Calculated properties

WMo9Ge4Si2 (space group P1), point defect v_Mo^{0} (site 5 of 8), 32-atom supercell, elemental reference states by MS-B86bl (remark: doubtful: it includes the strain energy of another functional's geometry) => E_form 1.7 eV
ordered Sc0.5Al0.5N (space group P4mm), point defect v_Al^{0} (site 2 of 3), 48-atom supercell, elemental reference states by PBEsol (remark: doubtful) => E_form 7.6 eV
PdNi2S4 (space group I41/amd), point defect Ni_Pd^{0}, 28-atom supercell, elemental reference states by N12 (remark: doubtful: it includes the strain energy of another functional's geometry) => E_form -0.1 eV
PdCl2 (palladium(II) chloride), point defect v_Cl^{0} in a sheet, 36-site supercell, μ_Pd at the Pd-rich limit by r²SCAN => E_form 1.4 eV
MgBeSe2 (space group Cm), neutral Se vacancy (next to 2 Be), 48-atom cell, from the pure elements by HSE06 => E_form 4.3 eV
Pd12AuIn3 (space group P4/mmm), point defect v_In^{0} (site 1 of 2), 32-atom supercell, elemental reference states by LDA (remark: doubtful: it includes the strain energy of another functional's geometry) => E_form 4.1 eV
V3Pd5 (space group Cmmm), neutral Pd vacancy (site 3 of 3), 32-atom cell, V-rich by r2SCAN+D3(BJ) (remark: doubtful: it includes the strain energy of another functional's geometry) => E_form 1.4 eV
Sr2AlNbO6 (space group I4/m), neutral O interstitial, 40-atom cell, from the pure elements by PBEsol => E_form 1.7 eV
MgFePO5 (space group P1), neutral H interstitial, 32-atom cell, from the pure elements by PBEsol (remark: doubtful: it relaxed to a cell whose proportions differ from the given one's by over 8%) => E_form -0.5 eV
InAsO4 (indium arsenate) (space group Cmcm), point defect v_In^{0}, 36-atom supercell, elemental reference states by HSE06 (remark: doubtful) => E_form 10.0 eV
Au3In (space group Pm-3m), point defect v_In^{0}, 32-site supercell, μ_Au at the Au-rich limit by OFR2 (remark: doubtful: it includes the strain energy of another functional's geometry) => E_form 0.3 eV
BiSb2Te4 (space group R-3m), point defect Sb_Te^{0} (3-fold site), 28-atom supercell, elemental reference states by HSE06+D3(BJ) (remark: doubtful: it includes the strain energy of another functional's geometry) => E_form -0.1 eV